Simulation summary

SrSn2As2 (R-3m, #166)
functional: optB88-vdW
formation energy per atom: -0.60 eV atom⁻¹

ScPd2Cu (I4/mmm, #139)
functional: r2SCAN meta-GGA
formation energy per atom: -0.70 eV atom⁻¹

GeSi4C4Sn (I-4)
functional: mBEEF
formation energy per atom: 0.14 eV atom⁻¹

HfSc3In4 (I4/mmm, #139)
functional: optB88-vdW
remark: doubtful: it includes the strain energy of another functional's geometry
formation energy per atom: -0.35 eV atom⁻¹

K2Ba2GaBO6 (Cm, #8)
functional: DFT (PBEsol)
formation energy per atom: -2.22 eV atom⁻¹

LuHI (R-3m)
functional: HSE06+D3(BJ)
formation energy per atom: -1.29 eV atom⁻¹

Rh8CuAu (P4/m, #83)
functional: r2SCAN meta-GGA
formation energy per atom: 0.08 eV atom⁻¹

LiCu2VSeS3 (Cm, #8)
functional: PET-OMat-S (machine-learned potential)
formation energy per atom: -0.76 eV atom⁻¹